{"formula": "RuLa₃N₅", "sg": "#130", "case": "gap: HSE06, wavelength: 248, period: 100, width: 30, height: 150", "xc": "Meep, on r²SCAN+rVV10", "248 nm extinction ratio as a wire-grid polarizer [dB]": 40.2, "optical transmission through the wire-grid polarizer (WGP) at 248 nm [%]": 43}
{"formula": "GeWO₄", "sg": "#198", "xc": "r²SCAN+U", "calculated band gap [eV]": 4.08}
{"formula": "Zn₂CuPd₃", "sg": "#123", "xc": "r²SCAN", "crystallographic density D_x [g/cm3]": 10.42, "energy above the convex hull of competing phases [meV/atom]": 9, "E_coh per atom [eV/atom]": 3.66, "density of states at the Fermi energy [per eV per atom]": 0.27}
{"formula": "VY₃O₆", "sg": "#148", "xc": "r²SCAN+U", "heat of formation [eV/atom]": -3.60}